{"formula": "ScSmSi", "sg": "#139", "xc": "r²SCAN", "total magnetic moment per atom [μB/atom]": 2.04}
{"formula": "Ni4PdFe(110) surface", "sg": "#12", "case": "slab thickness = 12.8 Å", "xc": "HSE06", "total magnetic moment per atom [μB/atom]": 1.16}
{"formula": "GaFe4Ti3(110) surface", "sg": "#123", "case": "slab thickness = 6.2 Å", "xc": "r²SCAN", "remark": "doubtful", "total magnetic moment per atom [μB/atom]": 0.51}
{"formula": "MgLa2FeS6", "sg": "R-3", "xc": "PBEsol+SOC", "total magnetic moment per atom [μB/atom]": 0.18}
{"formula": "Co3Pt", "sg": "I4/mmm", "case": "(100) surface, 3.6 Å film", "xc": "HSEsol", "remark": "doubtful: the cells may be in different spin or electronic states, so their differences needn't come from the stated change", "total magnetic moment per atom [μB/atom]": 1.64}
{"formula": "Nd2CN2O2", "sg": "#164", "xc": "LDA+U", "total magnetic moment per atom [μB/atom]": 0.86}
{"formula": "NiPd3(0001) surface", "sg": "#194", "case": "slab thickness = 8.8 Å", "xc": "SCAN+rVV10", "total magnetic moment per atom [μB/atom]": 0.55}
{"formula": "Pt5Ni", "sg": "P-62m", "case": "(10-10) surface, 16.3 Å film", "xc": "HISS", "remark": "doubtful: the run may have ended in a false, metastable or unconverged electronic or spin state", "total magnetic moment per atom [μB/atom]": 0.63}
{"formula": "Cr3Fe2Al6", "sg": "Immm", "xc": "mBEEF", "total magnetic moment per atom [μB/atom]": 0.96}
{"formula": "Rb2PuCl6", "sg": "P-3m1", "xc": "PBEsol+SOC", "total magnetic moment per atom [μB/atom]": 0.41}
{"formula": "LuVO3", "sg": "Pnma", "case": "(001) surface, 10.3 Å film", "xc": "PBEsol", "total magnetic moment per atom [μB/atom]": 0.40}
{"formula": "wolframite-type iron(II) molybdate(110) surface", "case": "slab thickness = 10.7 Å", "xc": "SCAN+rVV10", "remark": "doubtful", "total magnetic moment per atom [μB/atom]": 0.65}
{"formula": "GdSr2O4(100) surface", "sg": "#55", "case": "slab thickness = 12.2 Å", "xc": "HSE06", "total magnetic moment per atom [μB/atom]": 0.86}
{"formula": "Cu2Pt2Co(11-20) surface", "sg": "#160", "case": "slab thickness = 8.0 Å", "xc": "PBEsol", "total magnetic moment per atom [μB/atom]": 0.45}
{"formula": "ZnPt2Fe", "sg": "#123", "xc": "mBEEF", "total magnetic moment per atom [μB/atom]": 0.92}
{"formula": "PdNi5", "sg": "P-62m", "xc": "HSE12s", "total magnetic moment per atom [μB/atom]": 0.80}
{"formula": "CrNi5", "sg": "P-62m", "case": "(10-10) surface, 14.7 Å film", "xc": "LDA", "total magnetic moment per atom [μB/atom]": 0.09}
{"formula": "Ir8Co", "sg": "I4/mmm", "case": "(100) surface, 12.1 Å film", "xc": "r²SCAN", "total magnetic moment per atom [μB/atom]": 0.30}
{"formula": "Al3Co2Ti(110) surface", "sg": "#123", "case": "slab thickness = 7.9 Å", "xc": "r²SCAN", "total magnetic moment per atom [μB/atom]": 0.30}
{"formula": "NpNaCO5", "sg": "#31", "xc": "r²SCAN", "total magnetic moment per atom [μB/atom]": 0.25}
{"formula": "Ni5Pd7", "case": "(100)-oriented film, approximately 11 Å thick", "xc": "BEEF-vdW", "total magnetic moment per atom [μB/atom]": 0.49}
{"formula": "Al3PtFeMn", "sg": "#139", "xc": "r²SCAN", "total magnetic moment per atom [μB/atom]": 0.87}
{"formula": "Fe2Ti4As3", "sg": "#38", "xc": "v2-sregTM", "total magnetic moment per atom [μB/atom]": 0.39}
{"formula": "VTiO4", "case": "(110)-oriented film, ~14 Å slab cut parallel to {112} of the tetragonal parent structure, with Se occupying the outermost O sites", "xc": "r²SCAN", "remark": "doubtful: the cell isn't fully relaxed", "total magnetic moment per atom [μB/atom]": 0.17}
{"formula": "Cu2NiCo4", "sg": "#12", "xc": "r²SCAN", "total magnetic moment per atom [μB/atom]": 1.16}
{"formula": "Ru2BaO8(110) surface", "sg": "#12", "case": "slab thickness = 9.4 Å", "xc": "r²SCAN", "total magnetic moment per atom [μB/atom]": 0.18}
{"formula": "RhCr(110) surface", "sg": "#123", "case": "slab thickness = 11.1 Å", "xc": "PBEsol", "remark": "doubtful", "total magnetic moment per atom [μB/atom]": 0.31}
{"formula": "GaRhFeZr(110) surface", "sg": "#216", "case": "slab thickness = 4.3 Å", "xc": "PBEsol", "total magnetic moment per atom [μB/atom]": 0.27}
{"formula": "ErSCl", "sg": "#59", "case": "two-dimensional crystal, 2 ML", "xc": "r2SCAN+D3(BJ)", "total magnetic moment per atom [μB/atom]": 1.00}
{"formula": "TiVRhGa", "sg": "F-43m", "xc": "HISS", "total magnetic moment per atom [μB/atom]": 0.75}
{"formula": "Al2MnTi", "sg": "#123", "xc": "r²SCAN", "total magnetic moment per atom [μB/atom]": 1.05}
{"formula": "NiCo3Zr4Ge4", "sg": "#121", "xc": "r²SCAN", "total magnetic moment per atom [μB/atom]": 0.27}